First-principles data

At the one-shot HSE06 on r2SCAN+rVV10 orbitals and geometries level, a polar o-phase (Pca21) HfO2 (100) film with 6 layers of metal ions and vacuum on both sides (polar axis c, 1×2 cell, bare, doped with 1 Al for Hf and 1 interstitial H per 51 Å² cell, dopants in the second cation layer) (remark: not checked against measurements; includes a lasting rearrangement of the host) shows a solution energy (corundum and H2O consumed, monoclinic HfO2 formed) of -0.301 eV per Al.
According to r2SCAN on r2SCAN+rVV10 geometries, an unsupported 6-cation-layer ZrO2 (-111) slab cleaved from the monoclinic P21/c phase (bare, doped with 1 Al for Zr and 1 interstitial H per 44 Å² cell, dopants in the second cation layer) (remark: not checked against measurements) has a solution energy (corundum and H2O consumed, monoclinic ZrO2 formed) of 0.885 eV per Al and a doping-induced shift of the dopant-side vacuum level relative to the far-side vacuum level of 0.16 eV.